{"compound": "twofold-coordinated O with a dangling bond (bonded to two Hf) near the a-HfO2/monolayer-MoS2 interface", "system": "1.4 Å into the amorphous HfO2 from interface 2, total charge 0, reaction: O-H + H′2 → O-H′ + HH′", "method": "r2SCAN+rVV10", "remark": "one path at one site in one model; not checked against measurements", "IS energy vs. isolated neutral passivated site + H2(g) [eV]": 0.14, "transition-state energy ETS referenced to the isolated neutral passivated dangling bond and H2(g) [eV]": 1.40, "energy of the final configuration relative to an isolated uncharged passivated centre and one H2 molecule in vacuum [eV]": 0.11}
{"compound": "reactant complex of the gas-phase abstraction Al(CH3CH(CH3)O)(CH3)2 + CF3 → Al(CH3CH(CH3)O)(CH2)(CH3) + CHF3", "system": "doublet", "method": "ωB97M-V//ωB97X-D3(BJ)", "remark": "not checked against measurements", "enthalpy at 298 K with respect to the infinitely separated reactants [kJ mol⁻¹]": -16.0}
{"compound": "amorphous InGaO_x (In/Ga = 2/1)", "system": "H atom (neighbours Ga at 1.61 Å (which has 3 O), Ga at 1.83 Å (4 O); nearest O at 2.50 and 2.50 Å) at an O vacancy holding two H (charge +2; as one H on metal and a hydroxyl; the missing O was bonded to 2 In and 2 Ga; nearest metals Ga at 1.8 Å, Ga at 1.9 Å, In at 2.7 Å, In at 3.2 Å and Ga at 3.5 Å)", "method": "HSE06 on r2SCAN geometries", "remark": "such values missed their lab check, which had only other elements; a learned potential made the glass; includes a lasting rearrangement of the glass", "C_Q (e²qQ/h) of ²H [MHz]": 0.081, "EFG asymmetry parameter η": 0.35}
{"compound": "2D GeS (monolayer, SnS prototype)", "system": "at -2% strain along the armchair axis with the other axis held, in a form that is relaxed from a start with the two planes slid opposite ways, and the metals close together between the chalcogens, on the polar form's lattice", "method": "r2SCAN+rVV10", "remark": "not checked against measurements", "relative energy E_rel with the polar configuration as reference [meV per 4-atom cell]": 43.37}
{"compound": "one Si atom on suspended 1H-MoS2 monolayer with a closest-spaced top–bottom pair of S vacancies", "method": "RPBE-D3(0) on r2SCAN+rVV10 geometries", "remark": "r2SCAN+rVV10 missed the one such barrier measured; bonds of the sheet break open; only between two bound sites, not for getting free; assumes that the spin changes freely; partly strain, at r2SCAN+rVV10's lattice constant", "energy barrier for passing through the sheet from the landing site [eV]": 2.65}
{"compound": "In-Ga-Zn oxide (amorphous, 2:1:2 metal atomic ratio)", "system": "O atom (bonded to 2 In and 2 Zn; 3.26 Å from the defect) at an O vacancy holding one H (charge -1; as H on metal; the missing O was bonded to 2 In and 2 Zn; nearest metals In at 2.0 Å, Zn at 2.0 Å, In at 2.1 Å, Zn at 2.3 Å and Ga at 3.4 Å)", "method": "HSE06 on r2SCAN geometries", "remark": "such values missed their lab check; a learned potential made the glass; it may ionize in a larger cell; metals trap two of the electrons, and in HSE06 such forms are almost never as stable as charge +1", "¹⁷O quadrupole coupling constant (C_Q) [MHz]": -1.02}
{"compound": "α-cristobalite SiO2(101) at a hydroxyl coverage of 4.9 nm⁻² (one OH per silanol Si)", "system": "reaction O-Zr(MeCp)2(OMe)* + H2O → O-Zr(MeCp)2(OH)* + MeOH (co-reactant's ligand exchange; following O-H* + Zr(MeCp)2Me(OMe) → O-Zr(MeCp)2(OMe)* + CH4; the grafted Zr is bonded to one O of the surface), 1.63 nm² cell", "method": "r2SCAN+rVV10", "post-reaction bond distance R(Zr-O) of the newly formed bond [Å]": 2.01}
{"compound": "adsorbate-free Ge(100) with buckled Ge-Ge dimers in a p(2×2) arrangement", "system": "C atom (bonded to 3 H and Al; one of 2 alike) of intact adsorbed AlMe2(OiPr), coverage 0.78 per nm²", "method": "r2SCAN+rVV10", "C–H bond length [Å]": 1.09, "C–Al bond length [Å]": 1.96, "vertical distance above the highest heavy atom of the adsorbate-free surface [Å]": 2.9}
{"compound": "amorphous InGaO_x (In/Ga = 1/5)", "system": "O atom (bonded to 3 Ga at 1.82 to 2.02 Å), defect-free, quenched sample 8", "method": "r2SCAN meta-GGA", "remark": "such values missed their lab check; a learned potential made the glass", "¹⁷O quadrupole coupling constant (C_Q) [MHz]": 3.24, "EFG asymmetry parameter η": 0.77}
{"compound": "zinc-blende GeSi", "space_group": "F-43m", "system": "O on Ge's site, ordered model, charge -1, 1 unpaired electron, O relaxed off the site, like an interstitial beside a vacancy, no free-carrier scattering", "method": "PBEsol (partly with r2SCAN force constants) + T-matrix and Boltzmann transport", "remark": "the same calculation in r2SCAN missed its lab check on dopants that give free carriers; leaves out scattering by the defect's spin or reorientation; from a small supercell, whose images affect the defect strongly; the real, disordered material conducts heat much less well; rough, as an atom is too loosely held to be harmonic; the force constants are rough", "defect density threshold for 10% suppression of κph at T = 300 K [cm^-3]": 8.9e+17, "defect density threshold for 50% suppression of κph at T = 300 K [cm^-3]": 1.8e+19}
{"compound": "amorphous InZnO_x (In/Zn = 1/1)", "system": "O atom (bonded to 3 In; to 3 In and 1 Zn without the defect; 2.60 Å from the defect) at an O vacancy (charge 0; the missing O was bonded to 1 In and 2 Zn; nearest metals In at 1.2 Å, Zn at 1.8 Å, Zn at 1.8 Å, In at 3.4 Å and Zn at 3.5 Å)", "method": "LAK on r2SCAN geometries", "remark": "such values missed their lab check; a learned potential made the glass", "¹⁷O quadrupole coupling constant (C_Q) [MHz]": 4.30}
{"compound": "pristine iridium (111) substrate", "system": "Cl atom (bonded to W; Cl-W 2.35 Å) of intact adsorbed WCl6, coverage 0.98 per nm²", "method": "PBEsol ΔSCF on r2SCAN+rVV10 geometries", "remark": "not checked against measurements; at best metastable, as a reacted form is lower; a charge-transfer final state, so the main line may lie higher", "ΔBE(Cl 2p3/2) vs. Cl bonded to W in WCl6(g) (adsorbate-free surface work function Φ added) [eV]": -2.52}
{"compound": "niobium cluster (n = 6) on a bare monoclinic-phase HfO2(-111) substrate", "system": "lowest form found, unreacted with the surface", "method": "rev-vdW-DF2", "remark": "the same calculation in r2SCAN+rVV10 missed its lab check; rests on an intact structure that is metastable against reacting with the surface", "energy per atom to break the cluster up completely into isolated adatoms on the surface [eV]": 2.60, "energy required to detach a single atom from the cluster onto the bare surface as an isolated adatom [eV]": 3.13}
{"compound": "amorphous InZnO_x (In/Zn = 1/5)", "system": "In atom (bonded to 5 O; 2.62 Å from the defect) at interstitial H (charge -1; as a hydroxyl; nearest metals Zn at 2.3 Å, Zn at 2.3 Å, Zn at 2.6 Å, In at 2.6 Å and In at 2.6 Å)", "method": "HSE06 on r2SCAN geometries", "remark": "such values missed their lab check, which had only other elements; a learned potential made the glass; metals trap two of the electrons, and in HSE06 such forms are almost never as stable as charge +1", "C_Q(¹¹⁵In) [MHz]": 315}
{"compound": "amorphous Al2O3 with 7.2 OH per nm²", "system": "surface O atom (bonded to H and Al, and to Zr of the adsorbate; 0.5 Å below the adsorbate-free surface's top heavy atom) beside reacted Zr(NEtMe)4 (turned into C12H33N4Zr (with H from the slab, on O)), coverage 0.45 per nm²", "method": "r2SCAN+rVV10", "remark": "one small patch, and a learned potential made the glass; the surface is metastable, as it has a lower form; other products may be lower", "O–H bond length [Å]": 0.96, "O–Al bond length [Å]": 1.91, "interatomic distance of the O-Zr bond (substrate to adsorbate) [Å]": 2.24}
{"compound": "GaAs(110) clean surface", "system": "reaction GaCl3(g) → GaCl2* + Cl* (dissociative adsorption; GaCl2 goes to the As atom and Cl to the Ga atom) at two bonded surface atoms (bare Ga and bare As), 1.35 nm² cell", "method": "r2SCAN+rVV10", "net charge of the reacting As atom from Bader analysis of the transition state [e]": -0.72, "net charge of the reacting Cl atom from Bader analysis of the transition state [e]": -0.63}